Calculated properties

BEEF-vdW on rev-vdW-DF2 geometries predicts that an ordered monolayer of the phosphonic acid C18H39O3P (R-PO(OH)2 → RPO3H* + H*, R = octadecyl, H* on a surface anion) on bare monoclinic HfO2(-111) (remark: this kind of calculation missed its lab check; at one density or more, a proton has passed between the heads, so the equation gives their average form; at one density or more, protons moved, so the layer isn't quite the equation's product) has a surface density that minimises the energy per molecule, of the two values 2.29 and 4.58 of 2.29 molecules/nm².

BEEF-vdW on rev-vdW-DF2 geometries predicts that an ordered monolayer of the phosphonic acid C10H6F17O3P (R-PO(OH)2 → RPO3H* + H*, R = 1H,1H,2H,2H-perfluorodecyl, H* on a surface anion) on bare (001) surface of the monoclinic polymorph of WO₃ (remark: this kind of calculation missed its lab check; at one density or more, protons moved, so the layer isn't quite the equation's product) has a surface density that minimises the energy per molecule, of the two values 1.84 and 3.69 of 1.84 molecules/nm².

BEEF-vdW on rev-vdW-DF2 geometries predicts that an ordered monolayer of the thiol C8H18S (R-SH → RS* + ½ H2, R = octyl) on pristine (100) facet of Cu (remark: this kind of calculation missed its lab check; without the metal adatoms that real thiolates bind) has a most stable coverage by energy per molecule (among 3.94, 4.51 and 5.26) of 3.94 molecules/nm².

rev-vdW-DF2 gives an ordered monolayer of the thiol C2H6S (R-SH → RS* + H*, R = ethyl, H* on a surface anion) on clean anatase TiO₂(101) surface (remark: this kind of calculation missed its lab check; at one density or more, protons moved, so the layer isn't quite the equation's product) a most stable coverage by energy per molecule (among 2.58, 3.45 and 5.17) of 2.58 molecules/nm².

rev-vdW-DF2 predicts that an ordered monolayer of the alcohol C8H18O (R-OH → RO* + ½ H2, R = octyl) on pristine (0001) facet of Co (remark: this kind of calculation missed its lab check) has a most stable coverage by energy per molecule (among 3.81, 4.76 and 5.44) of 3.81 molecules/nm².

r2SCAN+rVV10 on rev-vdW-DF2 geometries predicts that an ordered monolayer of the phosphonic acid C12H27O3P (R-PO(OH)2 → RPO3H* + ½ H2, R = dodecyl) on bare (100) surface of TiN (remark: this kind of calculation missed its lab check) has a most stable coverage by energy per molecule (among 3.2, 3.74 and 4.48) of 4.48 molecules/nm².